DFT results

We ran r2SCAN+D3(BJ) on neutral Ir(i) in lanthanum vanadium iridium silicide La2VIr4Si3 (space group P-4m2) (cell size N_atoms = 30) and found that its density of states within about 0.4 eV of the Fermi energy is 0.516 states/eV per atom and its maximum atom-resolved spin moment is 0.967 Bohr magnetons.
When the (010) surface of CdZn4S5 (space group Imm2) (9.6 Å film) is calculated with r2SCAN+D4, the γ_surf is 0.65 J/m².
When a Ba2YO3F(100) slab (space group P4/nmm) (thickness t = 10.8 Å) is calculated with DFT (PBEsol), the ionization energy is 3.53 eV.
We ran r2SCAN+rVV10 on Li(Au) in δ-AuSn (1-in-16 replacement) and found that its substitutional energy is -0.46 eV.
When an α-Na2UO4(100) slab (thickness t = 14.2 Å) is calculated with LDA+SOC, the calculated Eg (direct) is 1.355 eV.
We ran LDA+U on spinel Mg2VO4 and found that its density of states within about 0.4 eV of the Fermi energy is 0.345 states/eV per atom, its spin polarisation of the electronic states near the Fermi level is 100 % and its maximum atom-resolved spin moment is 1.127 Bohr magnetons.
We ran PBEsol+DMFT on the (11-20) face of Ca2RhAl intermetallic (space group R3m) (thickness t = 4.2 Å) and found that its calculated band gap Eg is 0.00 eV.
When W(Zr) (site 3 of 5) in ScZr12Zn3 intermetallic (space group P4/mmm) (1-in-24 replacement) is calculated with r2SCAN+SOC, the density of states within about 0.4 eV of the Fermi energy is 1.026 states/eV per atom.
We ran DFT (PBEsol) on a (10-10) slab of VIrGa intermetallic (around 12 Å in thickness, indices relative to the ordered structure's axes, outermost Ga exchanged for In) and found that its density of states within about 0.2 eV of the Fermi energy is 0.850 states/eV per atom.
When a sheet of InGaSeTe (space group P63mc) (1 layer) is calculated with MS1 (remark: doubtful), the ionization energy is 5.92 eV.
When P(O) (site 1 of 5) in strontium titanium oxide Sr4Ti4O11 (space group Pmm2) (1-in-22 replacement) is calculated with r2SCAN meta-GGA (remark: doubtful), the substitutional energy is 5.76 eV.
When neutral Vac(Ca) in CaLaCo4 intermetallic (space group F-43m) (cell size N_atoms = 24) is calculated with r2SCAN meta-GGA, the average outward displacement of the defect's nearest neighbors is 0.027 Å and the greatest distance moved by any host atom is 0.615 Å.
We ran r2SCAN meta-GGA on S(Sb) (site 3 of 3) in Ga7AsSb6 (space group Imm2) (1-in-12 replacement) and found that its unit-cell parameter a is 4.291 Å, its lattice parameter b is 29.90 Å, its lattice constant c is 6.026 Å, its average of the 4 shortest interatomic distances from the doping site is 2.503 Å and its relative change in volume per atom is -1.023 %.
We ran DFT (PBEsol) on BaYPd2Ga2 intermetallic (space group P-3m1) and found that its density of states within about 0.2 eV of the Fermi energy is 0.710 states/eV per atom.
When the lead cadmium mercury selenide PbCdHg2Se4 (space group I-42m) is calculated with DFT (PBEsol), the elastic constant C33 is 51.82 GPa, the elastic constant C44 is 3.05 GPa, the max. Γ phonon freq. (computed cell) is 173.2 cm^-1, the energy relative to the composition-weighted average of PbCd3Se4 and PbHg3Se4 in their I-42m forms is 2.666 meV atom⁻¹, the ν_VRH is 0.449 and the longitudinal sound speed in the polycrystalline material is 2.750 km s⁻¹.
We ran r2SCAN meta-GGA on Al4GaN3As2 (space group P1) and found that its electron effective mass is 0.32 m0.
When neutral Vac(In) (site 1 of 2) in Pd15AuIn4 intermetallic (space group P4/mmm) (40-atom simulation cell, with respect to the elemental phases) is calculated with r2SCAN+rVV10, the defect formation enthalpy ΔHf is 3.64 eV.
We ran r2SCAN meta-GGA on neutral Vac(Se) (site 1 of 3) in HgZn5S3Se3 (space group Pmm2) (cell size N_atoms = 24) and found that its average outward displacement of the defect's nearest neighbors is -0.234 Å and its greatest distance moved by any host atom is 1.825 Å.
We ran OFR2 on the radium iodide RaI4 (space group P-1) and found that its reciprocal of the direction-averaged inverse hole effective mass is 1.077 m0.
We ran DFT (PBEsol) on W2Co3CuNi2 intermetallic (space group C2) and found that its calculated band gap Eg is 0.00 eV.
We ran r2SCAN meta-GGA on S(Cl) in CsICl6 (space group R-3m) (1-in-24 replacement) and found that its unit-cell parameter a is 10.06 Å, its lattice constant c is 9.029 Å, its d_avg (doped site to nearest atom) is 2.489 Å and its relative change in volume per atom is -0.114 %.
When the lanthanum yttrium copper silicide LaYCu4Si4 (space group Cmmm) is calculated with HSE06 hybrid DFT, the V/N is 16.5 Å³ per atom.
We ran r2SCAN meta-GGA on the (100) face of Sc5Co2In4 intermetallic (space group Pbam) (thickness t = 7.5 Å) and found that its nearest-neighbor distance averaged over all atoms is 2.652 Å, its film thickness (nucleus to nucleus) is 6.541 Å and its closest atom–atom distance is 2.433 Å.
We ran HSE06+D3 on ScSCl (space group Pmmn) and found that its electron effective mass is 0.82 m0.
When Se(I) (next to 1 Bi, 4 I, 4 O and 4 Y) in a sheet of YBiO2I2 (1-in-8 replacement) is calculated with r2SCAN+D3(BJ), the cell spin magnetic moment is 1 Bohr magnetons and the maximum atom-resolved spin moment is 0.704 Bohr magnetons.
When Pb substituting for Pd in L12 FePd3 (space group Pm-3m) (1 in 24) is calculated with DFT (PBEsol) (remark: doubtful), the cell spin magnetic moment is 33 Bohr magnetons.
We ran HISS on an In3Ga2P2As3(010) slab (space group Cm) (thickness t = 4.1 Å) (remark: doubtful: it includes the strain energy of another functional's geometry) and found that its γ_surf is 0.55 J/m².
When a L10 CoNi(110) slab (thickness t = 8.6 Å) is calculated with EAM (force field), the γ_surf is 2.76 J/m².
We ran N12 on neutral Hg(Mg) (site 2 of 2) in magnesium cadmium mercury sulfide Mg2Cd3HgS6 (space group Cm) (36-atom simulation cell, with respect to the elemental phases) (remark: doubtful: it includes the strain energy of another functional's geometry) and found that its defect formation enthalpy ΔHf is 2.25 eV.
We ran r2SCAN meta-GGA on neutral H(i) in 2H-VSe2 (cell size N_atoms = 24) and found that its cell spin magnetic moment is 7 Bohr magnetons and its maximum atom-resolved spin moment is 1.103 Bohr magnetons.
We ran HSE06 hybrid DFT on a MnPbTeO6(11-20) slab (space group P312) (thickness t = 10.2 Å) (remark: not the ground state) and found that its γ_surf is 1.02 J/m².
When neutral Al(Ni) (site 1 of 2) in Ni2AgCuAl6 intermetallic (space group P3m1) (40-atom simulation cell, with respect to the elemental phases) is calculated with SOGGA (remark: doubtful), the defect formation enthalpy ΔHf is 2.59 eV.